Simulation summary

| crystal | symmetry | case | method | remark | result |
|---|---|---|---|---|---|
| At4 Ba4 Pb1 | C2/m | - | TM | doubtful | hole mass (harmonic mean over directions) 0.450 m_e |
| LiLuNiGe | F-43m | - | DFT (LDA) | - | hole mass (harmonic mean over directions) 0.291 m_e |
| Ba1 Bi2 Li2 Sr1 | C2/m | - | DFT-PBEsol | - | hole mass (harmonic mean over directions) 0.100 m_e; shear modulus (Hill average) 23.81 GPa; Young's modulus (Hill average) 56.71 GPa; Poisson's ratio (Hill average) 0.191; longitudinal speed of sound in a polycrystal 3.217 km/s; transverse speed of sound in a polycrystal 1.989 km/s |
| Li2 Mg1 S2 Se2 Sn1 | Pc | - | DFT-r2SCAN | - | hole mass (harmonic mean over directions) 0.722 m_e; energy of mixing from Li2MgSnS4 and Li2MgSnSe4 in the Pc structure -0.427 meV/atom |
| Al3 Ga2 P3 Sb2 | Imm2 | - | r2SCAN+SOC | - | hole mass (harmonic mean over directions) 0.229 m_e |
| SrPtO3 | Cmcm | - | BEEF-vdW | doubtful | hole mass (harmonic mean over directions) 1.994 m_e |
| Cd2AlIn3O8 | R-3m | - | DFT-PBEsol | doubtful | hole mass (harmonic mean over directions) 1.482 m_e |
| Al1 As3 Ga4 In1 N3 | P1 | - | DFT-r2SCAN | doubtful: the gap is so narrow that the bands may be inverted | hole mass (harmonic mean over directions) 0.538 m_e |
| Al2 Se4 Te1 | I4/m | - | sX-LDA | - | hole mass (harmonic mean over directions) 0.890 m_e |
| Be1 Ge1 Li2 Se4 | I-4 | - | DFT-PBEsol | - | hole mass (harmonic mean over directions) 0.444 m_e; shear modulus (Hill average) 17.99 GPa; Young's modulus (Hill average) 47.23 GPa; elastic constant C11 63.25 GPa; elastic constant C12 26.28 GPa; elastic constant C13 37.01 GPa |
| Cd1 Cs1 In1 P2 | C2/m | - | TASK | - | hole mass (harmonic mean over directions) 0.838 m_e |
| Ge1 N8 Zr5 | I-4 | - | TM | - | hole mass (harmonic mean over directions) 0.658 m_e |
| Rb4SSe | P4/mmm | - | r2SCAN+D3(BJ) | doubtful | hole mass (harmonic mean over directions) 2.800 m_e |
| Ga6Al2P4SbAs3 | Cm | - | DFT-HSE06 | - | hole mass (harmonic mean over directions) 0.233 m_e; energy of mixing from Ga3AlP2Sb2 and Ga3AlP2As2 in the Pm structure 11.67 meV/atom |
| As2 Cs2 Ga2 O1 | C2/m | - | DFT (LDA) | doubtful | hole mass (harmonic mean over directions) 0.380 m_e |
| Cd1 Cl2 S1 Sn1 | Cmcm | isolated sheet, 2-layer slab | DFT-r2SCAN | - | hole mass (harmonic mean over directions) 2.585 m_e |
| ordered Sn0.5Si0.5O2 | I41md | - | DFT-PBEsol | - | hole mass (harmonic mean over directions) 1.372 m_e; shear modulus (Hill average) 95.51 GPa; Young's modulus (Hill average) 249.7 GPa; highest zone-centre vibration of the computed cell 854.9 cm⁻¹; Poisson's ratio (Hill average) 0.307; longitudinal speed of sound in a polycrystal 7.685 km/s |
| Cl1 K1 O1 Rb2 | Cmcm | - | r2SCAN+D4 | - | hole mass (harmonic mean over directions) 3.714 m_e |
| ordered In0.75Ga0.25Se | Cm | - | TASK | - | hole mass (harmonic mean over directions) 0.349 m_e |
| InAlSe2 | Pnma | - | DFT-HSE06 | - | hole mass (harmonic mean over directions) 0.993 m_e |
| Li1 Na1 Ra1 Se4 Sn1 | I-4 | - | DFT-PBEsol | - | hole mass (harmonic mean over directions) 1.176 m_e; shear modulus (Hill average) 14.83 GPa; Young's modulus (Hill average) 38.42 GPa; highest zone-centre vibration of the computed cell 341.3 cm⁻¹; energy of mixing from Li2RaSnSe4 and Na2RaSnSe4 in the I-42m structure -10.19 meV/atom; Poisson's ratio (Hill average) 0.295 |
| GaAl2P2Sb | Cm | - | DFT-HSE06 | doubtful | hole mass (harmonic mean over directions) 0.387 m_e |
| Au2 Se4 Si1 Zn1 | Pmn21 | - | DFT-PBEsol | doubtful | hole mass (harmonic mean over directions) 0.600 m_e |
| Ag2 K1 O4 V1 | I-42m | - | r2SCAN+D3(BJ)-ATM | - | hole mass (harmonic mean over directions) 1.055 m_e |